Computed values

a-InGaZnO₄ at a low density of 5.53 g/cm³, O atom (bonded to 3 Ga; 3.63 Å from the defect) at interstitial H (charge +1; as a hydroxyl; nearest metals Ga at 2.4 Å, Ga at 2.6 Å, Zn at 2.6 Å, Zn at 2.9 Å and Ga at 3.0 Å)
functional: LAK on r2SCAN geometries
remark: such values missed their lab check; a learned potential made the glass
quadrupole coupling C_Q of ¹⁷O: 4.99 MHz